Computed values

hybrid DFT (HSE06) run on L10 titanium monoaluminide, Na on the Ti site, 1 in 16 finished: substitution energy = 2.29 eV
BEEF-vdW run on BaAs2 in Pc, Sb substituting for As (site 4 of 6), 1 in 24 (remark: doubtful: it includes the strain energy of another functional's geometry) finished: substitution energy = 0.22 eV
MS-B86bl run on MgRh2Al in P4/mmm, In substituting for Mg, 1 in 8 (remark: doubtful: it includes the strain energy of another functional's geometry) finished: substitution energy = -0.23 eV
DFT-PBEsol run on BaNb4O6 in P4/mmm, H substituting for O (6-fold site), 1 in 24 finished: substitution energy = 4.06 eV
hybrid DFT (HSE06) run on Ca₃AsClBr₂ in P4/mmm, #123, Se on the As site, 1 in 4 (remark: doubtful: it includes the strain energy of another functional's geometry) finished: substitution energy = -0.02 eV
PET-OMat-S (machine-learned potential) run on NiPt₉Sc₂ in P4/mmm, #123, Ti on the Sc site, 1 in 4 finished: substitution energy = 0.49 eV
DFT (LDA) run on D0c AlPt₃, Co on the Al site, 1 in 8 (remark: doubtful: it includes the strain energy of another functional's geometry) finished: substitution energy = 3.44 eV
AM05 run on skutterudite iridium triphosphide, Pb on the P site, 1 in 24 finished: substitution energy = 3.06 eV
DFT-PBEsol run on Pd₂Ge in P31m, #157, vanadium on the Pd site (11-fold site), 1 in 18 finished: substitution energy = 1.27 eV
DFT-PBEsol run on Ti₃HfAs₂P₂ in P3m1, #156, C on the P site (next to 6 Ti), 1 in 8 finished: substitution energy = 1.42 eV
PET-OMAD-S (machine-learned potential) run on Y₄As₃Te in Pmmm, #47, I on the Te site, 1 in 4 finished: substitution energy = 0.87 eV
DFT (LDA) run on ZnIn2SnAs4 in I-42m, Ge substituting for As, 1 in 16 (remark: doubtful: it includes the strain energy of another functional's geometry) finished: substitution energy = 0.93 eV